According to DFT-r2SCAN, Zn3GeO5 (P21) has a calculated smallest valence-to-conduction band separation at the same k-point of 2.14 eV.
At the DFT-HSE06 level, germanium disulfide (C2) shows a calculated smallest valence-to-conduction band separation at the same k-point of 3.82 eV and a mass per unit volume of 1.40 g/cm^3. In experiments on GeS2 (phase not stated), the density is 3.01 g/cm³.